At the PBE+D3 level, GaAlBP3 (P3m1, No. 156) shows a mean electron mass of 0.43 electron masses.